Calculations on IrCaKH6 (space group F-43m) with PBEsol yield a G_Hill of 20.83 GPa, a Young's modulus (Voigt–Reuss–Hill average) of 53.38 GPa, an elastic constant C11 of 73.82 GPa, an elastic constant C12 of 24.18 GPa and an elastic constant C44 of 18.52 GPa.
With PET-OMat-S (machine-learned potential), we obtain for Zn3AuMg2 (space group R-3m) a G_Hill of 35.22 GPa, a Young's modulus (Voigt–Reuss–Hill average) of 91.25 GPa, an elastic constant C11 of 120.0 GPa, an elastic constant C12 of 44.56 GPa, an elastic constant C13 of 52.73 GPa and an elastic constant C33 of 131.6 GPa.
Calculations on AlIn5As6 (space group R3) with SevenNet-0 (machine-learned potential) yield a G_Hill of 19.60 GPa, a Young's modulus (Voigt–Reuss–Hill average) of 51.49 GPa, an elastic constant C11 of 72.59 GPa, an elastic constant C12 of 34.66 GPa, an elastic constant C13 of 30.51 GPa and an elastic constant C33 of 77.84 GPa.
With PBEsol, we obtain for Rb2NaAuO (space group P4/mmm) a G_Hill of 12.74 GPa, a Young's modulus (Voigt–Reuss–Hill average) of 31.96 GPa, an elastic constant C11 of 43.97 GPa, an elastic constant C12 of 6.31 GPa and an elastic constant C13 of 10.45 GPa.